DFT results

H₂O* → OH* + H* on Ru(0001) with 0.6 p-cymene molecules per nm² preadsorbed, 1.59 nm² cell, cymene: p-cymene; r2SCAN+rVV10//rev-vdW-DF2 (remark: the same calculation in rev-vdW-DF2 missed its lab check on clean surfaces' barriers; any barrier to entering the layer is left out); energy of the transition state relative to the gas-phase reactant -0.01 eV
the reaction N2H4* → NH2NH* + H* on Ir(111) precovered with 7.8 Cl per nm², 1.03 nm² cell; rev-vdW-DF2 (remark: this method missed its lab check on clean surfaces' barriers; the barrier may be too high, as the path starts above the reactants' lowest state; the layer rearranges into a higher form than its reference, and a lower one may exist; the search may have missed a lower arrangement of the layer; any barrier to entering the layer is left out); energy of the transition state relative to the gas-phase reactant -0.54 eV
MoOCl₃* → MoCl₃* + O* on Mo(110) precovered with 10.7 O/nm², supercell area of 1.12 nm²; RPBE//rev-vdW-DF2 (remark: the layer has a lower arrangement that the search missed; the barrier may be far too high, as the path may not begin at the reactant's lowest pose; the layer rearranges into a higher form than its reference, and a lower one may exist; only an estimate, as no saddle converged); energy of the transition state relative to the gas-phase reactant 1.16 eV; energy of the transition state less that on the clean surface, both relative to the gas 3.88 eV
the reaction Co(tmeda)Cl2* → Co(CH3N(CH2)CH2CH2N(CH3)CH3)Cl2* + H* on Si-terminated CoSi2(111) precovered with 5.4 CH3 per nm², 1.49 nm² cell, tmeda: tetramethylethylenediamine; rev-vdW-DF2 (remark: this method missed its lab check on clean surfaces' barriers; the surface itself rearranges; any barrier to entering the layer is left out); energy of the transition state relative to the gas-phase reactant -0.70 eV
reaction Ni(EtCp)2* → Ni(cyclo[C(CHCH3)CHCHCHCH])(EtCp)* + H* on Ni/Si-terminated NiSi(111) precovered with 2.6 H per nm², supercell area of 1.54 nm²; rev-vdW-DF2 (remark: this method missed its lab check on clean surfaces' barriers; any barrier to entering the layer is left out); energy of the transition state relative to the gas-phase reactant -0.85 eV
the reaction Rh(C2H4)2(Cp)* → Rh(cyclo[CCHCHCHCH])(C2H4)2* + H* on Rh(211) precovered with 11.2 H per nm², 1.78 nm² cell; rev-vdW-DF2 (remark: this method missed its lab check on clean surfaces' barriers); energy of the transition state relative to the gas-phase reactant -1.56 eV
the reaction Ti(N(CH3)2)3(Cp)* → Ti(cyclo[CCHCHCHCH])(N(CH3)2)3* + H* on Si-terminated C54-TiSi2(111) precovered with 13.2 H per nm², 1.82 nm² cell; r2SCAN+rVV10//rev-vdW-DF2 (remark: the same calculation in rev-vdW-DF2 missed its lab check on clean surfaces' barriers; the layer has a lower arrangement that the search missed; the surface itself rearranges; counts from the reactant's rearranged layer; the top may be too high, as its layer is in a higher form than the reactant's; the search may have missed a lower arrangement of the layer; may include a further rebuilding of the surface); energy of the transition state relative to the gas-phase reactant 0.37 eV
surface step Co(CO)₄(ads) → Co(CO)₃(ads) + CO(ads) on Co/Si-terminated CoSi(100) with a preadsorbed N(CH₃)₂ coverage of 2.6 nm⁻², supercell area of 1.17 nm²; r2SCAN+rVV10//rev-vdW-DF2 (remark: the same calculation in rev-vdW-DF2 missed its lab check on clean surfaces' barriers; the barrier may be too high, as the path starts above the reactants' lowest state; the saddle is mainly another motion than the bond's breaking; the slab's lower magnetic state isn't used); energy of the transition state relative to the gas-phase reactant -2.46 eV